Computed values

Formula  Space group  Case  Method  Remark  ΔΦ relative to the clean surface [eV]
Ru  P63/mmc  adsorbed atomic N on the (0001) surface, unreconstructed, with the A step (close-packed, with a square microfacet), on the vicinal (01-19) surface with terraces 10.5 Å wide on average, between A and B steps in turn, one N per 8.1 Å of step, with N in the terrace's middle, in an hcp hollow, bonded to 3 Ru of the terrace  DFT (PBEsol)  converged only to about 0.04 eV  0.04
cubic Cu (copper)  Fm-3m  In impurity on the (100) surface, unreconstructed vicinal (9 -1 1) surface, steps along [011], terrace width 11.4 Å, one In per 7.6 Å of step length, In substituting for a surface-layer Cu atom in the middle of the terrace  DFT (PBEsol)  converged only to about 0.04 eV  -0.06
Mo  Im-3m  solute Mn on the (110) surface, unreconstructed, with the step along [1-11], on the vicinal (5 4 -1) surface with terraces 11.5 Å wide, one Mn per 8.1 Å of step, with Mn attached to the step as an adatom  DFT (PBEsol)  converged only to about 0.04 eV  -0.07
cubic Pt (platinum)  Fm-3m  atomic hydrogen adsorbed on the (111) surface, unreconstructed vicinal (557) surface, close-packed A-type steps (square microfacet), terrace width 13.6 Å, one H per 8.3 Å of step length, H at a mid-terrace fcc hollow site, bound to 3 terrace Pt atoms  DFT (PBEsol)  converged only to about 0.04 eV  -0.02